At the DFT (r2SCAN) level, Ba2SiTe4 (space group P21/m) shows a clamped-ion permittivity ε_∞ computed with the r2SCAN functional of 6.48.

According to Boltzmann equation in r2SCAN+U, lithium tetrafluoronickelate(II) (space group No. 74) (remark: without scattering by spins) has a κ_lat anisotropy ratio (max/min) at 300 K from BTE calculations using r2SCAN with a Hubbard U correction of 1.90, a smallest principal value of the lattice thermal conductivity tensor at 300 K from the Boltzmann transport equation with r²SCAN+U of 5.13 W/(m K) and a κ_l,avg at T = 300 K from r²SCAN+U of 6.80 W/(m K).

At the DFT (r2SCAN) level, CaPtIn2 (space group No. 63) shows an incompressibility of 75 GPa.

When MoN (phase not stated) is measured, the work function is 5.33 eV (capacitor top electrode material). According to DFT (r2SCAN), the (10-13) molybdenum mononitride surface (space group No. 194) has a vacuum work function of 3.92 eV.